ordered Cd0.5Hg0.5Br2 (P-4m2) | PBE+D3(BJ) | theoretical density: 5.289 g/cc | average nearest-neighbor distance ⟨dNN⟩: 2.649 Å | lattice parameter a: 4.174 Å | c: 11.40 Å | avg. NN distance at the Br site (2 neighbors): 2.649 Å
Li2NbVF6 (R3) | DFT (PBEsol) (remark: doubtful) | me*: 2.74 mₑ
W2SSeTe2 (P3m1), -3% biaxial strain in the (0001) plane | r2SCAN+D3(BJ) | me*: 0.49 mₑ
ordered AlP0.5As0.5 (R3m), -0.5% (0001) biaxial strain | DFT (PBEsol) | static dielectric constant κ: 11.0
CdHg2Te3 (P3m1) | Stillinger-Weber (force field) | elastic modulus C44: 14.53 GPa | Poisson's ratio (Voigt–Reuss–Hill average): 0.331 | polycrystalline longitudinal sound velocity: 2.951 km/s | transverse sound velocity vt of the polycrystalline aggregate: 1.483 km/s | Debye temperature ΘD from the average sound velocity: 153.2 K
ordered MgS0.25Te0.75 (P-4m2) | optB88-vdW | calculated VBM–CBM gap: 2.33 eV
Mn2CrVO6 (manganese chromium vanadium oxide) (P21/m) | PBE+U | lattice parameter a: 5.184 Å | length of lattice vector b: 7.492 Å | c: 5.335 Å | conventional unit cell angle β: 90.50 °
Ta2Zr3MoC6 (tantalum zirconium molybdenum carbide) (P3m1) | DFT (r2SCAN) | atomic volume: 11.9 Å^3/atom